Simulation summary

the gas-phase ion-pair formation e⁻ + Co(iPr-amd) → Co⁻ + iPr-amd⁺ (rearranged) + e⁻, iPr-amd: N,N'-diisopropylacetamidinato
functional: r2SCAN-D4//ωB97X-D3(BJ)
remark: not checked against measurements
thermochemical threshold at 0 K: 7.82 eV

reaction SnH(SiH<sub>3</sub>)(g) + e⁻ → SnH(g) + SiH<sub>3</sub>⁺(g) + 2e⁻
functional: ωB97M-V//ωB97X-D3(BJ)
remark: not checked against measurements
thermochemical threshold at 0 K: 10.16 eV

gas-phase dissociative electron attachment e⁻ + AlMe(NMe2)2 → Al(NMe2)2⁻ + CH3
functional: r2SCAN-D4//ωB97X-D3(BJ)
remark: not checked against measurements
thermochemical threshold at 0 K: 2.26 eV

the gas-phase dissociative electron attachment e⁻ + CoCp(CO)(NH3) → CoCp(NH3)⁻ (as loosely held pieces) + CO
functional: ωB97M-V//ωB97X-D3(BJ)
remark: not checked against measurements; a ground state's spin is unsure; a structure keeps a stray imaginary mode
thermochemical threshold at 0 K: 1.49 eV

the gas-phase dissociative electron attachment e⁻ + ZnH(NMe2) → ZnH + NMe2⁻
functional: ωB97M-V//ωB97X-D3(BJ)
remark: not checked against measurements
thermochemical threshold at 0 K: 2.48 eV

gas-phase dissociative ionization e⁻ + ZnEt(SMe) → ZnEt + SMe⁺ + 2 e⁻
functional: ωB97M-V//ωB97X-D3(BJ)
remark: not checked against measurements
thermochemical threshold at 0 K: 12.52 eV

electron-induced heterolytic cleavage SnH<sub>2</sub>F<sub>2</sub> → SnH<sub>2</sub>F⁺ + F⁻ in the gas phase
functional: ωB97M-V//ωB97X-D3(BJ)
remark: not checked against measurements
thermochemical threshold at 0 K: 9.74 eV

gas-phase dissociative electron attachment e⁻ + OiPr → iPr + O⁻, parent molecule: isopropoxyl radical
functional: B2GP-PLYP-D3(BJ)//ωB97X-D3(BJ)
remark: not checked against measurements
thermochemical threshold at 0 K: 2.41 eV

gas-phase dissociative ionization e⁻ + BH2(NMe2) → BH(NMe2)⁺ + H + 2 e⁻
functional: CCSD(T)//ωB97X-D3(BJ)
remark: not checked against measurements
thermochemical threshold at 0 K: 10.90 eV

gas-phase electron-impact dissociative ionization e + ZrF<sub>3</sub>(OH) → ZrF<sub>2</sub>(OH)⁺ + F + 2e
functional: B2GP-PLYP-D3(BJ)//ωB97X-D3(BJ)
remark: not checked against measurements
thermochemical threshold at 0 K: 14.06 eV

gas-phase dissociative electron attachment e⁻ + Mo(CO)2(CNMe) → Mo(CO)2⁻ + CNMe, CNMe: methyl isocyanide
functional: PBE0-D3(BJ)//ωB97X-D3(BJ)
remark: not checked against measurements
thermochemical threshold at 0 K: 1.36 eV

the gas-phase dissociative electron attachment e⁻ + Ga(vinyl) → Ga⁻ + C2H3
functional: B2GP-PLYP-D3(BJ)//ωB97X-D3(BJ)
remark: not checked against measurements; an atom's spin-orbit lowering may be too small
thermochemical threshold at 0 K: 2.90 eV

gas-phase electron-impact dissociative ionization Co(O)H + e⁻ → H⁺ + CoO + 2e⁻
functional: ωB97M-V//ωB97X-D3(BJ)
remark: not checked against measurements
thermochemical threshold at 0 K: 15.87 eV

electron-impact ion-pair formation from gas-phase NiPr<sub>2</sub> yielding CH<sub>3</sub>CHNCH(CH<sub>3</sub>)<sub>2</sub>⁺ and CH<sub>3</sub>⁻, parent molecule: diisopropylaminyl radical
functional: r2SCAN-D4//ωB97X-D3(BJ)
remark: not checked against measurements
thermochemical threshold at 0 K: 9.08 eV

gas-phase dissociative electron attachment e⁻ + Hacac → CH3C(CH)OH⁻ + CH3CO, parent molecule: acetylacetone (enol)
functional: r2SCAN-D4//ωB97X-D3(BJ)
remark: not checked against measurements
thermochemical threshold at 0 K: 3.64 eV

gas-phase dissociative ionization e⁻ + Ti(allyl)Cl3 → TiCl3 + allyl⁺ + 2 e⁻
functional: B2GP-PLYP-D3(BJ)//ωB97X-D3(BJ)
remark: not checked against measurements
thermochemical threshold at 0 K: 10.01 eV